DFT results

compound  symmetry  case  theory  resistivity times mean free path, ρλ (along c) [10⁻¹⁶ Ω m²]
Ti2NP  R3m  -  DFT-r2SCAN  66.58
BaV2P2  I4/mmm  -  DFT-r2SCAN  35.34
SrYRu2Si2  P4mm, no. 99  with the lattice vectors of LaYRu2Si2  DFT-r2SCAN  20.94
Ti2HfRh3  P4/mmm, no. 123  with the lattice vectors of Ti2NbRh3  DFT-PBEsol  13.15